Simulation summary

HSE06 (partly with r²SCAN force constants) + T-matrix and Boltzmann transport gives B on Ga's site in beta-Ga2O3 (space group C2/m) (tetrahedral Ga site, neutral, B relaxed off the site, 1e20 defects/cm³, axes b < c < a) (remark: the same calculation in r2SCAN missed its lab check) a lattice contribution to the thermal conductivity parallel to a at room temperature of 10.9 W/(m·K), a κph (∥ b, T = 300 K) of 17.1 W/(m·K) and a lattice thermal conductivity κL along c* at room temperature of 14.3 W/(m·K).

PBEsol (partly with r²SCAN force constants) + T-matrix and Boltzmann transport gives a Ti atom occupying an In lattice site (Ti_In) in bixbyite In2O3 (space group Ia-3, #206) (In position of site symmetry C2, defect charge +1, defect density 1E20/cm³, electron-phonon scattering not included) (remark: the same calculation in r2SCAN missed its lab check on dopants that give free carriers) a lattice thermal conductivity κL at room temperature in the mass-only approximation for defect scattering of 12.4 W/(m·K).

r²SCAN + T-matrix and Boltzmann transport predicts that a substitutional Gd dopant (Gd_C) in cubic diamond (C) (defect charge -1, concentration 1e20 cm⁻³, carrier-phonon scattering not included) (remark: this method missed its lab check on dopants that give free carriers) has a lattice thermal conductivity κL at room temperature in the mass-only approximation for defect scattering of 503 W/(m·K) and a κ_lat at room temperature with the defect modeled as a pure force-constant perturbation of 485 W/(m·K).

HSE06 (partly with r²SCAN force constants) + T-matrix and Boltzmann transport predicts that a P atom occupying a N lattice site (P_N) in AlN (charge state +1, 1 unpaired electron, free-carrier scattering neglected, defect concentration 1×10²⁰ cm⁻³, directionally averaged) (remark: the same calculation in r2SCAN missed its lab check on dopants that give free carriers; leaves out scattering by the defect's spin or reorientation) has a lattice thermal conductivity κL at room temperature in the mass-only approximation for defect scattering of 290 W/(m·K).

r²SCAN + T-matrix and Boltzmann transport predicts that interstitial N in α-Al2O3 (space group R-3c) (charge -3, no free-carrier scattering, 1e20 defects/cm³, averaged over directions) (remark: this method missed its lab check on dopants that give free carriers; the defect's scattering is probably a little low) has a κ_lat at room temperature with boundary scattering (L = 20 nm) of 9.94 W/(m·K), a κ_lat at room temperature with boundary scattering (L = 100 nm) of 15.4 W/(m·K) and a κ_lat at room temperature with boundary scattering (L = 1000 nm) of 23.1 W/(m·K).

PBEsol (partly with r²SCAN force constants) + T-matrix and Boltzmann transport predicts that a Sn atom occupying a Mg lattice site (Sn_Mg) in MgO (defect charge +2, concentration 1e20 cm⁻³, carrier-phonon scattering not included) (remark: the same calculation in r2SCAN missed its lab check on dopants that give free carriers) has a lattice thermal conductivity κL at room temperature in the mass-only approximation for defect scattering of 43.9 W/(m·K).

HSE06 (partly with r²SCAN force constants) + T-matrix and Boltzmann transport gives a Ni atom occupying a C lattice site (Ni_C) in 4H-SiC (4H, C k site, +2 charge state, off-center Ni, resembling a vacancy–interstitial pair, free-carrier scattering neglected, defect concentration 1×10²⁰ cm⁻³) (remark: the same calculation in r2SCAN missed its lab check on dopants that give free carriers; the defect's scattering is probably a little low; from a small supercell, whose images affect the defect strongly) a κ_lat perpendicular to c at room temperature of 145 W/(m·K) and a lattice contribution to the thermal conductivity in the c direction at room temperature of 136 W/(m·K).

PBEsol (partly with r²SCAN force constants) + T-matrix and Boltzmann transport gives a Sn atom occupying an As lattice site (Sn_As) in cubic BAs (defect charge -1, concentration 1e20 cm⁻³, carrier-phonon scattering not included) (remark: the same calculation in r2SCAN missed its lab check on dopants that give free carriers) a κ_lat at room temperature with boundary scattering (L = 20 nm) of 19.5 W/(m·K), a κ_lat at room temperature with boundary scattering (L = 100 nm) of 55.9 W/(m·K) and a κ_lat at room temperature with boundary scattering (L = 1000 nm) of 117 W/(m·K).